{"formula": "reaction of HOCl with SiH2(OH)(GeH3) in water to give HCl and SiH2(OH)(OGeH3)", "case": "un-ionized molecules at 1 M in pure water, without explicit solvation", "xc": "LC-ωPBE-D3(BJ)/SMD//B3LYP-D4", "remark": "checked against only a few measurements", "reaction free energy at 25 °C [kJ/mol]": -373.4}
{"formula": "aqueous reaction H3PO4 + Si(OH)3(OSc(OH)2(H2O)) → Sc(OH)2(OP(O)(OH)2)(H2O) + Si(OH)4", "case": "un-ionized molecules at 1 M in pure water, without explicit solvation", "xc": "LC-ωPBE-D3(BJ)/SMD//B3LYP-D4", "remark": "checked against only a few measurements", "reaction free energy at 25 °C [kJ/mol]": -43.5}
{"formula": "reaction of H2O with Cd(OH)(TeH)(H2O)2 in water to give Cd(OH)2(H2O)2 and TeH2", "case": "un-ionized molecules at 1 M in pure water, without explicit solvation", "xc": "PBE0-D3(BJ)/SMD//B3LYP-D4", "remark": "checked against only a few measurements", "reaction free energy at 25 °C [kJ/mol]": 109.5}
{"formula": "reaction of HF with Si(OH)3(OGeF3) in water to give Si(OH)4 and GeF4", "case": "un-ionized molecules at 1 M in pure water, without explicit solvation", "xc": "ωB97M-V/C-PCM//B3LYP-D4", "remark": "checked against only a few measurements", "reaction free energy at 25 °C [kJ/mol]": 2.8}
{"formula": "reaction of HF with Si(SiH3)3(NHSiH3) in water to give SiF(SiH3)3 and SiH3(NH2)", "case": "un-ionized molecules at 1 M in pure water, without explicit solvation", "xc": "PBE0-D3(BJ)/SMD//B3LYP-D4", "remark": "checked against only a few measurements; the continuum hydrates HF too weakly", "reaction free energy at 25 °C [kJ/mol]": -50.4}
{"formula": "reaction of CH3C(O)OOH with SiF(OH)2(CH3) in water to give CH3COOH and SiF(OH)2(OCH3)", "case": "un-ionized molecules at 1 M in pure water, without explicit solvation", "xc": "DLPNO-CCSD(T)/CBS//B3LYP-D4 plus ωB97M-V/SMD solvation", "remark": "checked against only a few measurements", "reaction free energy at 25 °C [kJ/mol]": -332.1}
{"formula": "the aqueous reaction H2O + SiH2(OH)(GeH3) → SiH(OH)2(GeH3) + H2", "case": "undissociated molecules at 1 mol/L in pure water, no explicit solvent", "xc": "r2SCAN-D4/SMD//B3LYP-D4", "remark": "checked against only a few measurements", "reaction free energy at 25 °C [kJ/mol]": -85.0}
{"formula": "reaction of H2O with GeF(OH)(SiH3)2 in water to give GeF(OH)2(SiH3) and SiH4", "case": "un-ionized molecules at 1 M in pure water, without explicit solvation", "xc": "PBE0-D3(BJ)/SMD//B3LYP-D4", "remark": "checked against only a few measurements", "reaction free energy at 25 °C [kJ/mol]": -27.5}